Within PBEsol on r2SCAN geometries, interstitial Ga in amorphous SiBCN containing 8% H (mean over cells' lowest sites) (remark: not checked against measurements; the glass is a bond-switching model; the guest binds to a flaw of the glass in some cells; a charge between them is left out, as it didn't stay on the guest) is found to have an ε(3+/+) − E<sub>v</sub> of 0.05 eV.
Within DD-RSH-CAM, the Gd<sub>Hf</sub> defect in monoclinic HfO<sub>2</sub> (remark: this method missed its lab check; 4f levels left out) is found to have an ε(+/-) − E<sub>v</sub> of 1.51 eV and an E<sub>c</sub> − ε(+/-) of 5.28 eV.
The Ta<sub>i</sub> defect in B<sub>4</sub>C (space group Cm) was studied in hybrid DFT (HSE06) (remark: a lower state may be missing; spin-orbit coupling matters here, and is left out; less sure for a partly filled d or f shell; the host's gap may be too narrow; this method missed its lab check), where its ε(3+/+) − E<sub>v</sub> equals 0.90 eV, its E<sub>c</sub> − ε(3+/+) equals 2.89 eV, its ε(+/-) − E<sub>v</sub> equals 2.32 eV, its E<sub>c</sub> − ε(+/-) equals 1.48 eV, its ε(-/3-) − E<sub>v</sub> equals 3.06 eV and its E<sub>c</sub> − ε(-/3-) equals 0.74 eV.
Within DD-RSH-CAM, the K<sub>Si</sub> defect in ordered Ge<sub>0.25</sub>Si<sub>0.75</sub> (space group P-4m2) (an ordered alloy, on the 2g site with 2 Si + 2 Ge neighbours at a mean 2.38 Å) (remark: this method missed its lab check) is found to have an ε(+/0) − E<sub>v</sub> of 0.10 eV and an E<sub>c</sub> − ε(+/0) of 0.79 eV.
The S<sub>O</sub> defect in ZrO<sub>2</sub> (space group P4<sub>2</sub>/nmc) was studied in r2SCAN with HSE06 band edges (remark: an unsure finite-size correction; the host's gap may be too narrow), where its ε(6+/2+) − E<sub>v</sub> equals 2.46 eV and its E<sub>c</sub> − ε(6+/2+) equals 3.25 eV.
The Fe<sub>i</sub> defect in AlSb was studied in hybrid DFT (HSE06) (remark: a lower state may be missing; spin-orbit coupling matters here, and is left out; less sure for a partly filled d or f shell; a charge may not be stable; this method missed its lab check), where its ε(0/-) − E<sub>v</sub> equals 1.74 eV and its E<sub>c</sub> − ε(0/-) equals 0.01 eV.
an extra Cu atom in porous organosilicate dielectric (SiCOH) with 2 CH3 : 3 Si (mean over cells' lowest sites) was studied in r2SCAN+rVV10 on r2SCAN geometries (remark: not checked against measurements; the glass is a bond-switching model; inside a band), where its ε(2+/+) − E<sub>v</sub> equals -0.24 eV.
The Au<sub>Ga</sub> defect in CuAu-ordered Ga<sub>0.5</sub>Al<sub>0.5</sub>As (space group P-4m2) (an ordered alloy) was studied in G0W0 from r2SCAN + r2SCAN relaxation energies (remark: spin-orbit coupling matters here, and is left out; less sure for a partly filled d or f shell; not converged with the cell's size; not checked against measurements), where its ε(-/2-) − E<sub>v</sub> equals 1.08 eV.